First-principles data

With DFT (r2SCAN), we obtain for BeCu2Br2Cl2 in Fmm2 a volumetric mass density of 3.974 g/cm³, a mean nearest-neighbour distance of 2.163 Å, a lattice parameter a of 7.692 Å, a b-axis lattice constant of 7.943 Å, a c of 10.03 Å and an avg. distance from Cl to its 3 NNs of 2.227 Å.
Calculations on ordered Sn<sub>0.5</sub>Ge<sub>0.5</sub>S<sub>2</sub> in P2<sub>1</sub>, monoclinic with DFT (PBEsol) yield a static k value of 15.8.
Calculations on Zr<sub>2</sub>TiPt in P4/mmm, tetragonal with DFT (r2SCAN) yield an electronic DOS in a window of about ±0.2 eV centered on the Fermi energy of 0.888 states/eV per atom and an average Fermi velocity of 3.502 10⁵ m/s.
With DFT-LDA, we obtain for Ag<sub>2</sub>HgGeSe<sub>2</sub>Te<sub>2</sub> in Fmm2, orthorhombic an average volume per atom of 27.9 A^3/atom.